Calculated properties

When gaseous IrCl3(NH2) (name: amidotrichloroiridium) is calculated with binary-encounter-Bethe (BEB) theory on Hartree-Fock orbitals with an ωB97M-V threshold (remark: not checked against measurements; Hartree-Fock's electronic state may differ from DFT's), the total ionization cross section at an incident electron energy of 10 eV is 0.00809 Å², the total ionization cross section at an incident electron energy of 12 eV is 0.271 Å², the total ionization cross section at an incident electron energy of 15 eV is 2.10 Å², the total ionization cross section at an incident electron energy of 20 eV is 5.78 Å², the total ionization cross section at an incident electron energy of 30 eV is 10.9 Å² and the total ionization cross section at an incident electron energy of 50 eV is 15.3 Å².
When gaseous Ga(CF3)2 (name: bis(trifluoromethyl)gallium) is calculated with binary-encounter-Bethe (BEB) theory on Hartree-Fock orbitals with an ωB97M-V threshold (remark: not checked against measurements), the total ionization cross section at an incident electron energy of 10 eV is 0.0674 Å², the total ionization cross section at an incident electron energy of 12 eV is 0.229 Å², the total ionization cross section at an incident electron energy of 15 eV is 0.566 Å², the total ionization cross section at an incident electron energy of 20 eV is 1.45 Å², the total ionization cross section at an incident electron energy of 30 eV is 4.45 Å² and the total ionization cross section at an incident electron energy of 50 eV is 8.21 Å².
We ran binary-encounter-Bethe (BEB) theory on Hartree-Fock orbitals with an ωB97M-V threshold on gaseous SiCl2(NCO) (name: dichloro(isocyanato)silicon) (remark: not checked against measurements) and found that its total ionization cross section at an incident electron energy of 10 eV is 0.121 Å², its total ionization cross section at an incident electron energy of 12 eV is 0.329 Å², its total ionization cross section at an incident electron energy of 15 eV is 1.21 Å², its total ionization cross section at an incident electron energy of 20 eV is 3.77 Å², its total ionization cross section at an incident electron energy of 30 eV is 7.79 Å² and its total ionization cross section at an incident electron energy of 50 eV is 11.3 Å².
When gaseous OsI4 (name: osmium tetraiodide) is calculated with binary-encounter-Bethe (BEB) theory on Hartree-Fock orbitals with an ωB97M-V threshold (remark: not checked against measurements; Hartree-Fock's electronic state may differ from DFT's), the total ionization cross section at an incident electron energy of 10 eV is 0.838 Å², the total ionization cross section at an incident electron energy of 12 eV is 2.89 Å², the total ionization cross section at an incident electron energy of 15 eV is 7.33 Å², the total ionization cross section at an incident electron energy of 20 eV is 13.8 Å², the total ionization cross section at an incident electron energy of 30 eV is 20.9 Å² and the total ionization cross section at an incident electron energy of 50 eV is 25.1 Å².
When gaseous NS (name: nitrogen monosulfide) is calculated with binary-encounter-Bethe (BEB) theory on Hartree-Fock orbitals with an ωB97M-V threshold (remark: not checked against measurements), the total ionization cross section at an incident electron energy of 10 eV is 0.0834 Å², the total ionization cross section at an incident electron energy of 12 eV is 0.258 Å², the total ionization cross section at an incident electron energy of 15 eV is 0.665 Å², the total ionization cross section at an incident electron energy of 20 eV is 1.67 Å², the total ionization cross section at an incident electron energy of 30 eV is 3.17 Å² and the total ionization cross section at an incident electron energy of 50 eV is 4.39 Å².
We ran binary-encounter-Bethe (BEB) theory on Hartree-Fock orbitals with an ωB97M-V threshold on gaseous MoF3Cl (name: chlorotrifluoromolybdenum) (remark: not checked against measurements; Hartree-Fock's electronic state may differ from DFT's) and found that its total ionization cross section at an incident electron energy of 10 eV is 0.0202 Å², its total ionization cross section at an incident electron energy of 12 eV is 0.234 Å², its total ionization cross section at an incident electron energy of 15 eV is 0.660 Å², its total ionization cross section at an incident electron energy of 20 eV is 2.02 Å², its total ionization cross section at an incident electron energy of 30 eV is 4.95 Å² and its total ionization cross section at an incident electron energy of 50 eV is 7.87 Å².
We ran binary-encounter-Bethe (BEB) theory on Hartree-Fock orbitals with an ωB97M-V threshold on gaseous In(OH)2 (name: dihydroxoindium) (remark: not checked against measurements) and found that its total ionization cross section at an incident electron energy of 10 eV is 0.135 Å², its total ionization cross section at an incident electron energy of 12 eV is 0.330 Å², its total ionization cross section at an incident electron energy of 15 eV is 0.975 Å², its total ionization cross section at an incident electron energy of 20 eV is 2.37 Å², its total ionization cross section at an incident electron energy of 30 eV is 4.42 Å² and its total ionization cross section at an incident electron energy of 50 eV is 6.57 Å².
We ran binary-encounter-Bethe (BEB) theory on Hartree-Fock orbitals with an ωB97M-V threshold on gaseous TiCp(OH)3 (name: (cyclopentadienyl)trihydroxotitanium) (remark: not checked against measurements; Hartree-Fock's electronic state may differ from DFT's) and found that its total ionization cross section at an incident electron energy of 10 eV is 0.175 Å², its total ionization cross section at an incident electron energy of 12 eV is 0.767 Å², its total ionization cross section at an incident electron energy of 15 eV is 2.01 Å², its total ionization cross section at an incident electron energy of 20 eV is 5.52 Å², its total ionization cross section at an incident electron energy of 30 eV is 11.3 Å² and its total ionization cross section at an incident electron energy of 50 eV is 16.6 Å².
When gaseous SiH2(OH2) (name: aquadihydridosilicon) is calculated with binary-encounter-Bethe (BEB) theory on Hartree-Fock orbitals with an ωB97M-V threshold (remark: not checked against measurements), the total ionization cross section at an incident electron energy of 10 eV is 0.699 Å², the total ionization cross section at an incident electron energy of 12 eV is 1.43 Å², the total ionization cross section at an incident electron energy of 15 eV is 2.57 Å², the total ionization cross section at an incident electron energy of 20 eV is 4.08 Å², the total ionization cross section at an incident electron energy of 30 eV is 6.03 Å² and the total ionization cross section at an incident electron energy of 50 eV is 7.19 Å².
When gaseous Y(NH2)3 (name: triamidoyttrium) is calculated with binary-encounter-Bethe (BEB) theory on Hartree-Fock orbitals with an ωB97M-V threshold (remark: not checked against measurements; Hartree-Fock's electronic state may differ from DFT's), the total ionization cross section at an incident electron energy of 10 eV is 0.255 Å², the total ionization cross section at an incident electron energy of 12 eV is 1.12 Å², the total ionization cross section at an incident electron energy of 15 eV is 2.65 Å², the total ionization cross section at an incident electron energy of 20 eV is 5.37 Å², the total ionization cross section at an incident electron energy of 30 eV is 8.87 Å² and the total ionization cross section at an incident electron energy of 50 eV is 11.9 Å².
We ran binary-encounter-Bethe (BEB) theory on Hartree-Fock orbitals with an ωB97M-V threshold on gaseous IBr (name: iodine monobromide) (remark: not checked against measurements) and found that its total ionization cross section at an incident electron energy of 10 eV is 0.112 Å², its total ionization cross section at an incident electron energy of 12 eV is 0.936 Å², its total ionization cross section at an incident electron energy of 15 eV is 2.53 Å², its total ionization cross section at an incident electron energy of 20 eV is 5.02 Å², its total ionization cross section at an incident electron energy of 30 eV is 7.70 Å² and its total ionization cross section at an incident electron energy of 50 eV is 9.30 Å².
When gaseous S(OH)2 (name: dihydroxosulfur) is calculated with binary-encounter-Bethe (BEB) theory on Hartree-Fock orbitals with an ωB97M-V threshold (remark: not checked against measurements), the total ionization cross section at an incident electron energy of 10 eV is 0.105 Å², the total ionization cross section at an incident electron energy of 12 eV is 0.439 Å², the total ionization cross section at an incident electron energy of 15 eV is 0.987 Å², the total ionization cross section at an incident electron energy of 20 eV is 2.15 Å², the total ionization cross section at an incident electron energy of 30 eV is 4.20 Å² and the total ionization cross section at an incident electron energy of 50 eV is 6.09 Å².
We ran binary-encounter-Bethe (BEB) theory on Hartree-Fock orbitals with an ωB97M-V threshold on gaseous RuMeCl (name: chloro(methyl)ruthenium) (remark: not checked against measurements; Hartree-Fock's electronic state may differ from DFT's; a ground state's spin is unsure) and found that its total ionization cross section at an incident electron energy of 10 eV is 0.0808 Å², its total ionization cross section at an incident electron energy of 12 eV is 0.414 Å², its total ionization cross section at an incident electron energy of 15 eV is 1.73 Å², its total ionization cross section at an incident electron energy of 20 eV is 4.34 Å², its total ionization cross section at an incident electron energy of 30 eV is 7.75 Å² and its total ionization cross section at an incident electron energy of 50 eV is 10.4 Å².
We ran binary-encounter-Bethe (BEB) theory on Hartree-Fock orbitals with an ωB97M-V threshold on gaseous GaCl(OH2) (name: aquachlorogallium) (remark: not checked against measurements) and found that its total ionization cross section at an incident electron energy of 10 eV is 0.118 Å², its total ionization cross section at an incident electron energy of 12 eV is 0.570 Å², its total ionization cross section at an incident electron energy of 15 eV is 1.80 Å², its total ionization cross section at an incident electron energy of 20 eV is 3.77 Å², its total ionization cross section at an incident electron energy of 30 eV is 6.33 Å² and its total ionization cross section at an incident electron energy of 50 eV is 8.36 Å².
When gaseous WF4(NH2) (name: amidotetrafluorotungsten) is calculated with binary-encounter-Bethe (BEB) theory on Hartree-Fock orbitals with an ωB97M-V threshold (remark: not checked against measurements; Hartree-Fock's electronic state may differ from DFT's), the total ionization cross section at an incident electron energy of 10 eV is 0.0460 Å², the total ionization cross section at an incident electron energy of 12 eV is 0.148 Å², the total ionization cross section at an incident electron energy of 15 eV is 0.384 Å², the total ionization cross section at an incident electron energy of 20 eV is 1.27 Å², the total ionization cross section at an incident electron energy of 30 eV is 4.22 Å² and the total ionization cross section at an incident electron energy of 50 eV is 7.44 Å².
We ran binary-encounter-Bethe (BEB) theory on Hartree-Fock orbitals with an ωB97M-V threshold on gaseous NiCpF (name: (cyclopentadienyl)fluoronickel) (remark: not checked against measurements; its ionization threshold is unsure; Hartree-Fock's electronic state may differ from DFT's) and found that its total ionization cross section at an incident electron energy of 10 eV is 0.134 Å², its total ionization cross section at an incident electron energy of 12 eV is 0.701 Å², its total ionization cross section at an incident electron energy of 15 eV is 1.49 Å², its total ionization cross section at an incident electron energy of 20 eV is 3.82 Å², its total ionization cross section at an incident electron energy of 30 eV is 7.77 Å² and its total ionization cross section at an incident electron energy of 50 eV is 11.6 Å².
When gaseous LaH(vinyl)2 (name: hydridodivinyllanthanum) is calculated with binary-encounter-Bethe (BEB) theory on Hartree-Fock orbitals with an ωB97M-V threshold (remark: not checked against measurements; Hartree-Fock's electronic state may differ from DFT's), the total ionization cross section at an incident electron energy of 10 eV is 0.552 Å², the total ionization cross section at an incident electron energy of 12 eV is 2.24 Å², the total ionization cross section at an incident electron energy of 15 eV is 4.59 Å², the total ionization cross section at an incident electron energy of 20 eV is 8.07 Å², the total ionization cross section at an incident electron energy of 30 eV is 12.5 Å² and the total ionization cross section at an incident electron energy of 50 eV is 16.0 Å².
When gaseous SiOBr (name: bromooxosilicon) is calculated with binary-encounter-Bethe (BEB) theory on Hartree-Fock orbitals with an ωB97M-V threshold (remark: not checked against measurements), the total ionization cross section at an incident electron energy of 10 eV is 0.00381 Å², the total ionization cross section at an incident electron energy of 12 eV is 0.158 Å², the total ionization cross section at an incident electron energy of 15 eV is 1.01 Å², the total ionization cross section at an incident electron energy of 20 eV is 2.87 Å², the total ionization cross section at an incident electron energy of 30 eV is 5.34 Å² and the total ionization cross section at an incident electron energy of 50 eV is 7.32 Å².
When gaseous GaMe3(SMe2) (name: (dimethyl sulfide)trimethylgallium) is calculated with binary-encounter-Bethe (BEB) theory on Hartree-Fock orbitals with an ωB97M-V threshold (remark: not checked against measurements), the total ionization cross section at an incident electron energy of 10 eV is 0.391 Å², the total ionization cross section at an incident electron energy of 12 eV is 1.32 Å², the total ionization cross section at an incident electron energy of 15 eV is 3.26 Å², the total ionization cross section at an incident electron energy of 20 eV is 8.16 Å², the total ionization cross section at an incident electron energy of 30 eV is 15.1 Å² and the total ionization cross section at an incident electron energy of 50 eV is 20.7 Å².